| Compound | Case | Functional | Remark | Result |
|---|---|---|---|---|
| bare Ru(0001) | reaction [C2H3O2]* + Ru(C6H6)(chd) → [C2H3O2]Ru(C6H6)* + chd (Ru(C6H6)(chd) = (benzene)(1,3-cyclohexadiene)ruthenium) at a full inhibitor layer of acetic acid (bound by AcOH → C2H3O2* + ½ H2; 7.6 per nm²), 1.57 nm² cell, gas at 10 Pa | transition-state theory on rev-vdW-DF2//r2SCAN+rVV10 | not checked against measurements; from a constrained structure, not a true saddle; the true top may be higher; with estimated vibrations | log10 of the net turnover frequency in s⁻¹ at 150 °C, neglecting competing reactions -33.9; log10 of the net turnover frequency in s⁻¹ at 250 °C, neglecting competing reactions -27.5; log10 of the net turnover frequency in s⁻¹ at 350 °C, neglecting competing reactions -23.2 |
| amorphous SiO<sub>2</sub> surface with an OH density of 4.1 nm⁻² | reaction O-H* + Ru(cymene)(chd) → O-Ru(cymene)(chd·H)* (Ru(cymene)(chd) = (1,3-cyclohexadiene)(p-cymene)ruthenium) at a full inhibitor layer of acetic acid (bound by AcOH + OH* → C2H3O2* + H2O; 3.4 per nm²), less one molecule per cell,, 1.45 nm² cell, gas at 10 Pa | transition-state theory on HSE06-D3(BJ)//r2SCAN+rVV10 | not checked against measurements; an unconfirmed saddle; one patch of a glass that a learned potential made; the product can fall back, so it assumes a further step that takes 1 s; the slab has a lower form; with estimated vibrations | log10 of the net turnover frequency in s⁻¹ at 150 °C, neglecting competing reactions -15.6; log10 of the net turnover frequency in s⁻¹ at 250 °C, neglecting competing reactions -15.7; log10 of the net turnover frequency in s⁻¹ at 350 °C, neglecting competing reactions -15.8 |
| bare W(110) slab | reaction HfCp(NMe2)3 → Hf(C5H5)(NMe2)2* + NMe2* (HfCp(NMe2)3 = (cyclopentadienyl)tris(dimethylamido)hafnium) at a full inhibitor layer of butyl(dimethylamino)dimethylsilane (bound by SiMe2(nBu)(NMe2) → SiC8H20N* + ½ H2; 2.0 per nm²), 1.48 nm² cell, gas at 10 Pa | transition-state theory on r2SCAN+rVV10 | not checked against measurements; from a constrained structure, not a true saddle; the final products' energy is unknown; with estimated vibrations | log10 of the net turnover frequency in s⁻¹ at 150 °C, neglecting competing reactions -46.4; log10 of the net turnover frequency in s⁻¹ at 250 °C, neglecting competing reactions -38.9; log10 of the net turnover frequency in s⁻¹ at 350 °C, neglecting competing reactions -33.7 |
| amorphous HfO<sub>2</sub> surface with an OH density of 6.7 nm⁻² | reaction [I]* + Hf(NMe2)4 → NMe2* + [I]Hf(NMe2)3 (Hf(NMe2)4 = tetrakis(dimethylamido)hafnium) at a full inhibitor layer of iodoethane (bound by EtI → C2H5* + I*; 1.7 per nm²), 1.19 nm² cell, gas at 10 Pa | transition-state theory on optB88-vdW//r2SCAN+rVV10 | not checked against measurements; crowded by its periodic images; from a constrained structure, not a true saddle; one patch of a glass that a learned potential made; other bonds change too; the adsorbed product is only the whole precursor, with a bridging ligand; the constraint may raise the top; with estimated vibrations | log10 of the net turnover frequency in s⁻¹ at 150 °C, neglecting competing reactions -3.5; log10 of the net turnover frequency in s⁻¹ at 250 °C, neglecting competing reactions -4.3; log10 of the net turnover frequency in s⁻¹ at 350 °C, neglecting competing reactions -4.9 |
| non-crystalline Si<sub>3</sub>N<sub>4</sub> with 4.3 surface NH<sub>2</sub> and 4.3 surface NH per square nanometer | reaction AlH3(NMe3) → AlH3* + NMe3 (AlH3(NMe3) = trihydrido(trimethylamine)aluminium), 1.16 nm² cell, gas at 10 Pa | transition-state theory on rev-vdW-DF2//r2SCAN+rVV10 | this method missed its lab check on sticking probabilities; its edge-sharing tetrahedra may be unusually reactive; one patch of a glass that a learned potential made; the saddle may be that of another motion; the slab has a lower form | log10 of the net turnover frequency in s⁻¹ at 150 °C, neglecting competing reactions 4.4; log10 of the net turnover frequency in s⁻¹ at 250 °C, neglecting competing reactions 4.4; log10 of the net turnover frequency in s⁻¹ at 350 °C, neglecting competing reactions 4.2; log10 of the net turnover frequency in s⁻¹ at 450 °C, neglecting competing reactions 4.0 |
| amorphous Al<sub>2</sub>O<sub>3</sub> surface with an OH density of 7.2 nm⁻² | reaction Mo(CO)6 → Mo(CO)5* + CO at a full inhibitor layer of (dimethylamino)trimethylsilane (bound by SiMe3(NMe2) + H* → SiC3H9* + C2H7N; 2.7 per nm²), 1.11 nm² cell, gas at 10 Pa | transition-state theory on rev-vdW-DF2//r2SCAN+rVV10 | not checked against measurements; from a constrained structure, not a true saddle; one patch of a glass that a learned potential made; the separated products may be too high; the slab has a lower form; with estimated vibrations | log10 of the net turnover frequency in s⁻¹ at 150 °C, neglecting competing reactions -23.1; log10 of the net turnover frequency in s⁻¹ at 250 °C, neglecting competing reactions -18.8; log10 of the net turnover frequency in s⁻¹ at 350 °C, neglecting competing reactions -15.8 |